Simulation summary

With PBE+D3(BJ), we obtain for As1 Ga1 P2 Sb2 in No. 8 a computed band gap of 0.00 eV.
Calculations on neutral V_Ru (site 2 of 2) in osmium ruthenium boride OsRu3B8 in No. 38 (36-atom cell, from the pure elements) with PET-OMat-S (machine-learned potential) yield a defect formation energy of 3.74 eV.
With LDA, we obtain for the (110) surface of SiGe in Imm2 (3.4 Å film, hydrogen-capped) an ionization potential of 4.78 eV.
Calculations on ordered In0.8Al0.2As0.2P0.6Sb0.2 in No. 1 with PET-OMAD-S (machine-learned potential) yield a shear modulus (Hill average) of 28.15 GPa, a Young's modulus (Hill average) of 72.92 GPa, a highest zone-centre vibration of the computed cell of 393.1 cm⁻¹ and an energy of mixing from In4AlP4Sb and In4AlAs4Sb in the I-4 structure of 0.438 meV/atom.
With PBEsol, we obtain for the (110) facet of rubidium sodium titanium fluoride RbNaTiF6 in No. 216 (12.0 Å film) a computed smallest direct gap of 4.282 eV.
With PBE, we obtain for a neutral Si-on-Ge antisite (site 1 of 2) in SnGe2Si3N8 in Pm (42-atom cell) a computed widest gap near the Fermi level of 2.383 eV and a computed gap between filled and empty levels of 2.383 eV.
Calculations on the magnesium vanadium bromide Mg2VBr6 in No. 162 with LAK yield a largest spin moment on one atom of 2.673 μB.
Calculations on the (11-20) surface of InAlNSb in P3m1 (3.9 Å film) with PBEsol yield a surface energy of 0.25 J/m².
With PBEsol, we obtain for neutral V_C (site 8 of 8) in ordered Sn0.125Si0.875C in No. 8 (32-atom cell, from the pure elements) a defect formation energy of 2.32 eV.
Calculations on neutral H_i in ordered Ta0.5Nb0.5Co3 in No. 187 (24-atom cell) with r2SCAN yield a largest shift of a host atom of 0.033 Å.
Calculations on the (11-20) facet of magnesium germanium nitride in No. 156 (9.6 Å film) with HSE06@PBE yield an ionization potential of 5.72 eV.
Calculations on dipotassium hexafluorotitanate in No. 164 with AM05 yield an energy of formation of -3.20 eV per atom.